Computed values

When substitutional N at the O site in amorphous InGaZnO₄ (charge +1, as N bonded to an O, with O bonded to Ga at 1.98 Å, In at 2.20 Å, and N bonded to Ga at 1.87 Å, Ga at 1.93 Å, Zn at 1.95 Å) is calculated with r2SCAN (remark: a learned potential made the glass), the r(O–N) is 1.587 Å, the ω_max of the defect (harmonic, host fixed) is 803 cm-1, the q_Bader of that O is -0.89 e and the q_Bader of that N is -0.95 e.
We ran r2SCAN on N on O's site in amorphous In-Ga-Zn oxide (In:Ga:Zn = 4:1:1) (charge +1, as N bonded to an O, with O bonded to In at 2.06 Å, In at 2.32 Å, and N bonded to Ga at 1.90 Å, In at 2.20 Å, In at 2.30 Å) (remark: a learned potential made the glass) and found that its r(O–N) is 1.498 Å, its ω_max of the defect (harmonic, host fixed) is 821 cm-1, its q_Bader of that O is -0.87 e and its q_Bader of that N is -0.87 e.
When nitrogen substituting for oxygen in amorphous indium gallium zinc oxide (In:Ga:Zn = 2:1:1) (charge +1, as N bonded to an O, with O bonded to Ga at 1.86 Å, In at 2.53 Å, and N bonded to Zn at 1.98 Å, In at 2.18 Å, In at 2.29 Å) is calculated with r2SCAN (remark: a learned potential made the glass), the r(O–N) is 1.532 Å, the ω_max of the defect (harmonic, host fixed) is 735 cm-1, the q_Bader of that O is -0.90 e and the q_Bader of that N is -0.87 e.
We ran r2SCAN on nitrogen substituting for oxygen in amorphous indium gallium zinc oxide (In:Ga:Zn = 1:2:1) (charge +1, as N bonded to an O, with O bonded to Zn at 1.91 Å, and N bonded to Ga at 1.95 Å, Ga at 1.97 Å, Ga at 1.98 Å) (remark: a learned potential made the glass) and found that its r(O–N) is 1.477 Å, its ω_max of the defect (harmonic, host fixed) is 854 cm-1, its q_Bader of that O is -0.81 e and its q_Bader of that N is -0.95 e.